First-principles data

- Ga3Pd2Y3Ge [P-62m], (10-10) surface, t_film = 6.4 Å: DFT (r2SCAN) mean distance to the nearest neighbour 2.734 Å, distance between the film's outermost nuclei 4.902 Å, shortest distance between two atoms 2.627 Å
- Ba2PbF6 [Immm], (100) surface, 4.3 Å film: hybrid DFT (HSE06) mean distance to the nearest neighbour 2.443 Å, distance between the film's outermost nuclei 2.028 Å, shortest distance between two atoms 2.337 Å
- In2SbBi [I-42d], (110) surface, 4.7 Å film: DFT (r2SCAN) mean distance to the nearest neighbour 2.830 Å, distance between the film's outermost nuclei 3.175 Å, shortest distance between two atoms 2.799 Å
- AlNaPo2 [I4/mcm], (1 0 1) surface, t_film = 10.7 Å: DFT-PBEsol mean distance to the nearest neighbour 2.841 Å, distance between the film's outermost nuclei 9.237 Å, shortest distance between two atoms 2.570 Å